CO on the Si-terminated (110) surface of Mo5Si3 by rev-vdW-DF2 -> zero-point energy change on adsorption 0.07 eV, net Bader charge on the adsorbate -0.42 e, work function change on adsorption (one adsorbate per 1.01 nm²) 0.17 eV, highest harmonic wavenumber of the adsorbate 1894 cm-1
β-Si3N4(0001) with 6.0 NH2 and 6.0 NH per nm², surface N atom (bonded to 2 Si, and to Hf of the adsorbate; 1.5 Å below the adsorbate-free surface's top heavy atom) beside the adsorbed product of the step Hf-N-H* + SiH2Cl2 → Hf-N-SiH2Cl* + HCl (earlier: HfCl4 binds at N-H and loses Cl as HCl, then NH3 replaces the grafted group's Cl with NH2, releasing HCl (three times)), coverage 0.67 per nm² by r²SCAN on r²SCAN+rVV10 geometries (remark: the product may have lower forms) -> Bader charge of N (ground state) -2.16 e, Bader charge of N (with the core hole, counting its charge) -1.63 e
antipolar orthorhombic Hf0.5Zr0.5O2 (Pbca) with 3.12 cat.% Gd, 3.12 cat.% Ga and charge-compensating oxygen vacancies (1.56% of O sites), fully relaxed, single Hf15Zr15GdGaO63 SQS by GGA-PBEsol (remark: not checked against measurements) -> energy relative to the polar Pca21 phase -12.6 meV per formula unit
NiSi (#62), off-center F on the Ni site by r²SCAN + defect scattering theory (remark: not checked against measurements) -> residual resistivity in the dilute limit (averaged over directions) 17.7 μΩ cm per at.%, residual resistivity in the dilute limit (along a) 13.0 μΩ cm per at.%, residual resistivity in the dilute limit (along b) 18.1 μΩ cm per at.%, residual resistivity in the dilute limit (along c) 22.0 μΩ cm per at.%
CH3N(CH2)NH2/Ni(111) by rev-vdW-DF2 -> shortest bond from adsorbate C to surface Ni 1.95 Å, shortest bond from adsorbate N to surface Ni 2.01 Å, longest C-N bond length within the adsorbate 1.48 Å, N-N bond length within the adsorbate 1.46 Å
gas-phase reaction B(NH2)(NMe2)2 → B(NH2)(NMe2) + NMe2 by PBE0-D3(BJ) (remark: not checked against measurements) -> bond dissociation enthalpy at 298 K 437.5 kJ/mol, reaction entropy at 298 K and 1 bar 205 J/(mol K)
gas-phase reaction AlBr3(PH3) → AlBr3 + PH3 by CCSD(T)//PBE0-D3(BJ) -> bond dissociation enthalpy at 298 K 74.0 kJ/mol
monoclinic HfO2, W on the Hf site (W_Hf), charge -1, spin 3/2, about C1 symmetry, nucleus: Hf with 7 O at 2.05 to 2.26 Å, 3.37 Å from the atom with the most spin by DD-PBE0 on HSE06 geometries (remark: hardly checked against measurements for such a metal; the isotropic part lacks core polarization) -> isotropic ¹⁷⁷Hf hyperfine coupling a 5.28 MHz, axial ¹⁷⁷Hf hyperfine coupling b (A∥ = a + 2b) -0.14 MHz